DFT results

rev-vdW-DF2//r²SCAN+rVV10 run on clean Ru(0001), reaction Ru(tmm)(CO)3 → C7H5O3Ru* + H* (by C-H scission; Ru(tmm)(CO)3 = tricarbonyl(trimethylenemethane)ruthenium) at a full inhibitor layer of 1-octanethiol (bound by OctSH → C8H17S* + ½ H2; 5.7 per nm²), less one molecule per cell,, in-plane cell area 1.57 nm² (remark: not checked against measurements; a higher saddle may lie on the way; the inhibitors move aside, over an unknown barrier; the reference layer relaxed to a lower form; the top may be a constrained point on the way into the layer) finished: transition-state energy (relative to the separated reactants) = 1.27 eV, shift of the transition-state energy by the inhibitor (inhibited less uninhibited surface, each at its best site) = 4.31 eV